We ran GGA-PBEsol on CdMnTe₂ [Pmm2] (in the CdZnTe₂ lattice) and found that its lowest optical phonon at the zone centre (negative if imaginary) is 22.64 cm⁻¹.
We ran HSE06 on MgCdHg₂Se₄ [I4̄2m] (+1.6% axial strain in the [100] direction) and found that its lowest optical phonon at the zone centre (negative if imaginary) is 26.33 cm⁻¹.
We ran PET-OMAD-S (machine-learned potential) on Hg₃STe₂ [Cmc2₁] and found that its lowest optical phonon at the zone centre (negative if imaginary) is 15.64 cm⁻¹, its mean lattice thermal conductivity at 300 K is 0.334 W/(m K) and its mean lattice thermal conductivity at 300 K with a single isotope of each element is 0.335 W/(m K).
We ran PET-OMat-S (machine-learned potential) on L12 TaRh₃ [Pm3̄m] and found that its lowest optical phonon at the zone centre (negative if imaginary) is 124.4 cm⁻¹.
When SrCu2Te2 [P-3m1] is calculated with r²SCAN, the lowest optical phonon at the zone centre (negative if imaginary) is 40.23 cm⁻¹.
When Mg₃Ir₂RhSn₃ [P6̄2m] is calculated with PET-OMAD-S (machine-learned potential), the lowest optical phonon at the zone centre (negative if imaginary) is 84.37 cm⁻¹.
We ran PET-OMAD-S (machine-learned potential) on ZrTaTiSi₆ [P2] and found that its lowest optical phonon at the zone centre (negative if imaginary) is 108.7 cm⁻¹.
We ran r²SCAN on Co₇Al [Fm3̄m] (+1.5% axial strain in the [001] direction) and found that its lowest optical phonon at the zone centre (negative if imaginary) is 129.8 cm⁻¹.